* thermal ALD of Cu on Cu(111) using Cu(hfac)(cod) followed by H₂O, doses: 10 Pa for 2 s then 100 Pa for 10 s, with 5 s purges, cod: 1,5-cyclooctadiene, hfac: hexafluoroacetylacetonate: a mean-field microkinetic model on r2SCAN+rVV10//rev-vdW-DF2 (worse than guessing on published processes) (remark: this model missed its lab check; the precursor already loosens a ligand as it lands; the model has no sink for the precursor's carbon, so any that stays limits growth; saturation is unsure, as dense layers rebuild the surface; no growth of Cu, with solid C favoured; that may be false, as this functional puts deposition too far uphill; not yet steady; a gap in growth may be false, as a full layer can jam in the model) net per-cycle Cu growth at 100 °C 0.10 atoms/nm²